Computed values

With MACE-MPA-0 (machine-learned potential), we obtain for Hg5AgScZr (Amm2) a formation energy of -0.14 eV atom⁻¹. With r2SCAN meta-GGA, we obtain for a neutral Hf vacancy (V_Hf) in TiZr2HfO8 (I-4) (simulation box of 48 atoms) a total spin moment per cell of 4 μB and a largest atomic spin magnetic moment of 0.743 μB. Calculations on a two-dimensional (2D) nanosheet of 2H-VS2 (4 layers thick) with LDA (VWN) yield a computed electronic band gap of 0.00 eV. With DFT (PBEsol), we obtain for a neutral O vacancy (V_O) (4-fold site) in ordered Sn0.5Si0.5O2 (Cmmm) (simulation box of 24 atoms) a computed widest band gap in the vicinity of the Fermi level of 2.250 eV and a computed E_LUMO − E_HOMO of 2.250 eV. Calculations on a two-dimensional (2D) nanosheet of GeBi2Te4 with DFT (PBEsol) yield a unit-cell edge length a of 4.256 angstrom and a thickness between the outermost atoms of 11.11 angstrom. Calculations on a neutral Mo antisite on the Te site (Mo_Te) in MoTaSe2Te2 (P-6m2) (24-atom supercell, elemental reference states) with rev-vdW-DF2 yield a formation enthalpy of 2.11 eV. Calculations on the (010) surface of AlGaPAs (Pmc21) (13.6 Å film) with DFT (PBE) yield an ionization energy of 5.01 eV. Calculations on C-site B (B_C) (site 2 of 2) in AlNb6SiC4 (P-6m2) (on 1 of 16 sublattice sites) with r2SCAN meta-GGA yield a D(E) averaged from about 0.4 eV below to about 0.4 eV above EF of 0.354 states/eV per atom. With DFT (PBE), we obtain for HgCaAs (P-62m) a D(E) averaged from about 0.4 eV below to about 0.4 eV above EF of 0.379 states/eV per atom. Calculations on the (110) surface of NbMnN (I41md) (7.4 Å film) with DFT (PBE) yield an E_surf of 1.94 J/m^2. With DFT (PBE), we obtain for HgCd2SeTe2 (010) (Imm2) (4.6-Å-thick slab) an ionization energy of 5.31 eV. Calculations on C-site B (B_C) in Hf2CSn MAX phase (on 1 of 8 sublattice sites) with r2SCAN meta-GGA yield a unit-cell edge length a of 3.343 angstrom, a length of lattice vector c of 14.42 angstrom, a ⟨d⟩ from the doped site to its 6 NNs of 2.308 angstrom and a ΔV_atom/V_atom of 0.952 %.